Relaxed structures from a DFT study of the etch step (*O)3Si(OSi(CH3)3) + H2O(g) → (*O)3Si(OH) + Si(CH3)3(OH)(g) (H2O replacing OSi(CH3)3) on amorphous SiO2 with 2.1 OSiMe3 and 2.1 OH per nm²

They can include metastable forms, forms that only their symmetry keeps from distorting, and reference structures, such as a clean host or a free molecule. Many lattices were held, and may come from another functional. Learned potentials proposed many of the starting structures, and made any amorphous part.

A slab (6 C, 28 H, 60 O and 31 Si atoms), relaxed in r2SCAN+rVV10 with the first 34 atoms held:
125
Lattice="12.0481 0 0 -0.1842 12.0409 0 0 0 30" pbc="T T F"
H 6.495 8.504 6
H 1.397 2.37 6.221
H 5.891 4.253 6.189
H 11.44 11.547 6.235
O 0.269 11.591 6.618
O 0.771 2.226 6.933
O 8.161 3.645 7.092
H 10.633 4.226 7.212
Si 6.606 3.958 7.436
Si 6.571 8.685 7.449
Si 0.771 0.764 7.654
O 7.192 10.182 7.744
H 2.94 4.14 7.884
Si 9.444 3.98 8.027
O 5.941 2.668 8.148
O 7.549 7.546 8.092
O 5.076 8.57 8.086
O 2.237 0.405 8.21
O 6.488 5.182 8.481
O 9.145 0.083 8.704
O 11.695 0.874 8.784
O 9.067 5.368 8.81
O 3.884 10.753 8.875
O 9.703 2.679 8.951
Si 7.654 6.183 8.968
Si 7.948 10.878 9.001
Si 3.326 0.06 9.346
Si 10.2 1.178 9.301
Si 4.285 9.267 9.312
O 8.806 9.659 9.647
O 2.968 8.441 9.835
O 6.863 11.426 10.101
O 5.329 9.28 10.562
O 2.308 11.819 10.685
Si 3.017 4.299 9.331
O 3.013 5.895 9.46
O 4.471 1.164 9.659
Si 5.363 2.515 9.666
O 4.389 3.751 9.99
O 1.813 3.595 10.158
O 7.313 6.43 10.53
Si 2.849 7.021 10.577
O 6.532 2.609 10.801
O 10.341 1.093 10.904
Si 9.201 9.47 11.213
O 1.407 6.79 11.283
O 11.734 3.278 11.538
O 10.681 10.009 11.494
O 4.137 7.028 11.579
Si 1.302 3.322 11.675
O 9.005 7.958 11.714
Si 7.107 11.482 11.702
O 9.04 3.179 11.757
Si 10.455 2.37 11.908
Si 4.964 8.399 11.913
Si 7.613 2.433 11.996
Si 7.661 7.077 11.964
Si 2.008 0.29 12.141
O 7.95 0.853 12.076
O 8.176 10.352 12.105
O 1.96 1.925 12.22
O 0.326 11.809 12.377
O 6.41 7.987 12.504
O 1.693 4.584 12.649
O 5.854 11.286 12.706
Si 1.171 6.133 12.758
Si 11.406 10.604 12.812
O 3.969 9.255 12.855
O 7.956 6.007 13.127
O 2.767 11.63 13.267
O 10.714 1.852 13.403
O 11.713 6.167 13.359
O 0.213 9.355 13.377
O 7.126 2.783 13.506
O 1.959 7.203 13.715
O 10.315 11.261 13.847
Si 3.363 10.278 13.955
Si 1.153 8.474 14.371
H 7.988 10.291 14.382
Si 5.958 11.239 14.352
Si 10.319 0.73 14.489
Si 8.306 6.296 14.703
Si 7.367 1.859 14.839
O 9.703 7.133 14.753
O 7.143 10.243 14.849
O 6.243 0.707 14.894
O 8.782 1.067 14.908
Si 11.218 6.584 14.884
O 2.271 9.518 14.888
O 4.571 10.678 14.94
H 4.187 2.802 15.023
H 4.774 4.473 15.001
H 6.974 8.042 15.223
O 7.12 7.11 15.438
O 0.137 7.792 15.432
O 8.632 4.919 15.477
C 4.431 3.664 15.653
H 7.977 4.239 15.735
O 11.28 0.857 15.754
O 11.347 5.341 15.902
H 10.519 4.842 15.986
O 7.137 2.824 16.116
H 3.502 3.995 16.129
H 10.752 9.977 16.746
Si 5.708 3.237 16.935
H 9.23 10.808 17.098
H 1.398 11.474 17.124
Si 11.334 0.319 17.327
H 4.914 0.927 17.331
H 6.429 5.567 17.379
C 10.279 10.716 17.402
H 1.592 1.137 17.598
C 1.088 0.179 17.755
C 5.197 1.776 17.959
C 6.165 4.694 17.983
H 9.417 1.692 18.062
H 10.938 2.575 18.253
C 10.465 1.594 18.366
H 10.289 10.306 18.416
H 6.005 1.456 18.624
H 4.335 2.032 18.584
H 7.012 4.46 18.635
H 5.323 4.979 18.623
H 1.054 11.925 18.797
H 10.482 1.335 19.429

A slab (6 C, 28 H, 60 O and 31 Si atoms), relaxed in r2SCAN+rVV10 with the first 34 atoms held:
125
Lattice="12.0481 0 0 -0.1842 12.0409 0 0 0 30" pbc="T T F"
H 6.495 8.504 6
H 1.397 2.37 6.221
H 5.891 4.253 6.189
H 11.44 11.547 6.235
O 0.269 11.591 6.618
O 0.771 2.226 6.933
O 8.161 3.645 7.092
H 10.633 4.226 7.212
Si 6.606 3.958 7.436
Si 6.571 8.685 7.449
Si 0.771 0.764 7.654
O 7.192 10.182 7.744
H 2.94 4.14 7.884
Si 9.444 3.98 8.027
O 5.941 2.668 8.148
O 7.549 7.546 8.092
O 5.076 8.57 8.086
O 2.237 0.405 8.21
O 6.488 5.182 8.481
O 9.145 0.083 8.704
O 11.695 0.874 8.784
O 9.067 5.368 8.81
O 3.884 10.753 8.875
O 9.703 2.679 8.951
Si 7.654 6.183 8.968
Si 7.948 10.878 9.001
Si 3.326 0.06 9.346
Si 10.2 1.178 9.301
Si 4.285 9.267 9.312
O 8.806 9.659 9.647
O 2.968 8.441 9.835
O 6.863 11.426 10.101
O 5.329 9.28 10.562
O 2.308 11.819 10.685
Si 3.017 4.298 9.33
O 3.012 5.894 9.461
O 4.472 1.163 9.66
Si 5.363 2.515 9.666
O 4.388 3.751 9.99
O 1.811 3.593 10.155
O 7.313 6.428 10.531
Si 2.847 7.021 10.576
O 6.53 2.611 10.805
O 10.34 1.092 10.903
Si 9.202 9.468 11.213
O 1.405 6.792 11.282
O 11.731 3.278 11.534
O 10.685 10.002 11.491
O 4.135 7.028 11.58
Si 1.3 3.32 11.671
O 9.003 7.956 11.713
Si 7.108 11.48 11.702
O 9.04 3.177 11.764
Si 10.456 2.367 11.908
Si 4.962 8.399 11.912
Si 7.612 2.431 12
Si 7.658 7.077 11.965
Si 2.009 0.29 12.141
O 7.95 0.852 12.074
O 8.18 10.353 12.105
O 1.957 1.924 12.218
O 0.328 11.803 12.374
O 6.408 7.992 12.502
O 1.691 4.583 12.644
O 5.857 11.285 12.709
Si 1.168 6.132 12.755
Si 11.413 10.595 12.807
O 3.967 9.256 12.853
O 7.948 6.014 13.135
O 2.766 11.631 13.27
O 10.724 1.846 13.4
O 11.71 6.166 13.356
O 0.22 9.346 13.371
O 7.129 2.773 13.513
O 1.961 7.194 13.715
O 10.325 11.25 13.845
Si 3.362 10.277 13.955
Si 1.155 8.466 14.37
H 7.988 10.278 14.378
Si 5.961 11.23 14.355
Si 10.331 0.721 14.483
Si 8.292 6.327 14.71
O 9.701 7.144 14.749
Si 7.38 1.847 14.841
O 7.143 10.227 14.847
O 6.258 0.692 14.911
O 8.792 1.049 14.897
Si 11.212 6.584 14.88
O 2.273 9.511 14.888
O 4.572 10.675 14.94
H 6.991 8.104 15.208
H 4.304 3.615 15.449
O 7.118 7.17 15.428
O 0.139 7.785 15.431
O 8.596 4.957 15.506
H 7.938 4.273 15.736
O 11.291 0.851 15.75
O 11.326 5.337 15.895
H 4.055 1.941 15.967
H 10.488 4.856 15.988
O 7.172 2.809 16.12
C 4.293 2.949 16.317
H 10.794 9.951 16.707
H 3.477 3.281 16.969
H 9.25 10.753 17.026
H 1.397 11.468 17.147
Si 5.909 2.996 17.233
Si 11.325 0.292 17.317
H 6.102 5.465 17.29
C 10.292 10.677 17.356
H 1.573 1.123 17.649
C 1.07 0.16 17.78
H 6.024 0.633 17.929
H 9.395 1.671 17.978
C 6.214 4.65 18.012
H 10.911 2.52 18.308
C 10.417 1.544 18.351
C 6.042 1.597 18.447
H 7.222 4.712 18.431
H 10.282 10.258 18.367
H 5.502 4.827 18.824
H 1.016 11.891 18.821
H 6.964 1.653 19.033
H 5.2 1.608 19.145
H 10.355 1.243 19.401

A slab (6 C, 28 H, 60 O and 31 Si atoms), relaxed in r2SCAN+rVV10 with the first 34 atoms held:
125
Lattice="12.0481 0 0 -0.1842 12.0409 0 0 0 30" pbc="T T F"
H 6.495 8.504 6
H 1.397 2.37 6.221
H 5.891 4.253 6.189
H 11.44 11.547 6.236
O 0.269 11.59 6.618
O 0.771 2.226 6.933
O 8.161 3.645 7.092
H 10.634 4.226 7.212
Si 6.606 3.958 7.436
Si 6.571 8.685 7.449
Si 0.771 0.764 7.654
O 7.192 10.182 7.744
H 2.94 4.14 7.884
Si 9.444 3.98 8.027
O 5.941 2.668 8.148
O 7.549 7.546 8.092
O 5.076 8.57 8.086
O 2.237 0.405 8.21
O 6.488 5.182 8.481
O 9.145 0.083 8.704
O 11.695 0.874 8.784
O 9.067 5.368 8.81
O 3.884 10.753 8.875
O 9.703 2.679 8.951
Si 7.654 6.183 8.968
Si 7.948 10.878 9
Si 3.326 0.06 9.346
Si 10.2 1.178 9.301
Si 4.285 9.267 9.312
O 8.806 9.659 9.647
O 2.968 8.441 9.835
O 6.863 11.426 10.101
O 5.329 9.28 10.562
O 2.308 11.819 10.685
Si 3.017 4.299 9.33
O 3.016 5.895 9.459
O 4.471 1.163 9.66
Si 5.362 2.515 9.666
O 4.387 3.75 9.991
O 1.811 3.597 10.156
O 7.313 6.431 10.53
Si 2.85 7.02 10.576
O 6.528 2.608 10.806
O 10.34 1.093 10.903
Si 9.2 9.47 11.214
O 1.407 6.788 11.28
O 11.732 3.278 11.537
O 10.68 10.009 11.495
O 4.136 7.028 11.58
Si 1.301 3.322 11.673
O 9.004 7.958 11.715
Si 7.105 11.482 11.702
O 9.037 3.18 11.754
Si 10.453 2.371 11.906
Si 4.964 8.399 11.914
Si 7.611 2.432 11.999
Si 7.66 7.076 11.965
Si 2.006 0.291 12.139
O 7.95 0.853 12.077
O 8.175 10.352 12.106
O 1.96 1.925 12.218
O 0.323 11.811 12.374
O 6.409 7.985 12.506
O 1.692 4.583 12.648
O 5.852 11.287 12.705
Si 1.17 6.133 12.755
Si 11.406 10.605 12.812
O 3.97 9.255 12.857
O 7.955 6.004 13.127
O 2.763 11.629 13.266
O 10.709 1.854 13.401
O 11.71 6.169 13.352
O 0.214 9.357 13.376
O 7.131 2.78 13.511
O 1.959 7.201 13.712
O 10.317 11.262 13.848
Si 3.361 10.278 13.955
Si 1.152 8.472 14.368
H 7.977 10.274 14.368
Si 5.956 11.237 14.352
Si 10.321 0.732 14.489
Si 8.306 6.285 14.704
Si 7.371 1.856 14.845
O 9.701 7.125 14.756
O 7.137 10.236 14.845
O 6.246 0.704 14.895
O 8.786 1.065 14.916
Si 11.218 6.58 14.88
O 2.271 9.515 14.888
O 4.567 10.683 14.941
H 4.196 2.853 15.034
H 4.803 4.517 15.06
H 6.958 8.019 15.224
O 7.118 7.091 15.445
O 0.136 7.789 15.428
O 8.637 4.906 15.472
O 11.292 0.864 15.746
C 4.446 3.694 15.689
H 7.981 4.231 15.739
O 11.357 5.334 15.892
H 10.533 4.828 15.976
O 7.139 2.816 16.124
H 3.518 4.026 16.166
H 11.019 9.963 16.748
Si 5.716 3.22 16.96
H 9.438 10.666 17.11
H 1.535 11.679 17.071
Si 11.411 0.332 17.316
H 4.91 0.904 17.302
C 10.493 10.664 17.404
H 6.482 5.524 17.453
H 1.599 1.333 17.566
C 1.175 0.335 17.717
C 5.192 1.739 17.949
H 9.415 1.591 18.031
C 6.188 4.649 18.041
H 10.885 2.536 18.306
C 10.455 1.531 18.368
H 10.546 10.261 18.42
H 5.991 1.4 18.615
H 4.325 1.983 18.571
H 7.017 4.388 18.705
H 5.34 4.944 18.667
H 1.365 0.042 18.754
H 10.448 1.234 19.421

A slab (6 C, 28 H, 60 O and 31 Si atoms), relaxed in r2SCAN+rVV10 with the first 34 atoms held:
125
Lattice="12.0481 0 0 -0.1842 12.0409 0 0 0 30" pbc="T T F"
H 6.495 8.504 6
H 1.397 2.37 6.221
H 5.891 4.253 6.189
H 11.44 11.547 6.235
O 0.269 11.591 6.618
O 0.771 2.226 6.933
O 8.161 3.645 7.092
H 10.633 4.226 7.212
Si 6.606 3.958 7.436
Si 6.571 8.685 7.449
Si 0.771 0.764 7.654
O 7.192 10.182 7.744
H 2.94 4.14 7.884
Si 9.444 3.98 8.027
O 5.941 2.668 8.148
O 7.549 7.546 8.092
O 5.076 8.57 8.086
O 2.237 0.405 8.21
O 6.488 5.182 8.481
O 9.145 0.083 8.704
O 11.695 0.874 8.784
O 9.067 5.368 8.81
O 3.884 10.753 8.875
O 9.703 2.679 8.951
Si 7.654 6.183 8.968
Si 7.948 10.878 9.001
Si 3.326 0.06 9.346
Si 10.2 1.178 9.301
Si 4.285 9.267 9.312
O 8.806 9.659 9.647
O 2.968 8.441 9.835
O 6.863 11.426 10.101
O 5.329 9.28 10.562
O 2.308 11.819 10.685
Si 3.019 4.298 9.33
O 3.024 5.895 9.455
O 4.472 1.162 9.66
Si 5.363 2.514 9.665
O 4.387 3.747 9.992
O 1.81 3.6 10.156
O 7.312 6.428 10.531
Si 2.852 7.019 10.572
O 6.535 2.609 10.796
O 10.345 1.095 10.905
Si 9.196 9.472 11.216
O 1.407 6.78 11.27
O 11.736 3.277 11.548
O 10.674 10.014 11.506
O 4.135 7.029 11.58
Si 1.304 3.322 11.674
O 9.003 7.957 11.712
Si 7.104 11.485 11.703
O 9.043 3.179 11.761
Si 10.457 2.367 11.916
Si 4.964 8.399 11.912
Si 7.614 2.433 11.993
Si 7.659 7.077 11.963
Si 2.003 0.288 12.139
O 7.954 0.855 12.071
O 8.167 10.349 12.106
O 1.962 1.923 12.214
O 0.321 11.811 12.385
O 6.408 7.985 12.504
O 1.702 4.582 12.648
Si 1.176 6.133 12.749
O 5.849 11.303 12.707
Si 11.396 10.61 12.825
O 3.973 9.26 12.852
O 7.953 6.009 13.13
O 11.718 6.161 13.348
O 2.759 11.631 13.269
O 10.714 1.854 13.415
O 0.202 9.362 13.395
O 7.117 2.788 13.496
O 1.961 7.209 13.698
O 10.304 11.271 13.856
Si 3.364 10.279 13.953
Si 1.153 8.471 14.37
H 7.99 10.326 14.408
Si 5.951 11.256 14.355
Si 10.305 0.735 14.508
Si 8.311 6.316 14.701
O 9.713 7.143 14.737
Si 7.355 1.874 14.838
H 4.368 3.58 14.765
O 7.132 10.257 14.849
O 6.228 0.725 14.896
O 8.767 1.082 14.904
Si 11.222 6.58 14.871
O 2.278 9.51 14.883
O 4.565 10.69 14.939
H 2.012 1.915 14.989
H 5.301 5.063 15.034
H 6.989 8.072 15.222
H 0.927 3.285 15.314
O 7.134 7.14 15.438
O 0.152 7.77 15.431
C 4.717 4.281 15.53
O 8.637 4.944 15.488
H 7.996 4.241 15.716
O 11.216 0.817 15.802
C 1.493 2.47 15.777
O 11.319 5.321 15.876
H 3.832 4.764 15.957
H 10.459 4.873 15.964
O 7.129 2.856 16.102
H 2.257 2.924 16.413
H 1.553 11.348 16.592
H 4.432 1.313 16.849
Si 0.383 1.372 16.782
Si 5.718 3.436 16.848
C 1.106 11.92 17.411
C 4.829 1.993 17.607
H 6.805 5.497 17.681
H 11.132 3.213 17.808
H 0.436 11.249 17.957
H 2.1 0.165 18.09
C 6.31 4.633 18.133
H 3.991 2.343 18.218
C 11.636 2.313 18.173
H 5.495 1.419 18.259
H 10.898 1.695 18.694
H 5.464 5.006 18.718
H 7.01 4.157 18.825
H 0.333 2.633 18.907
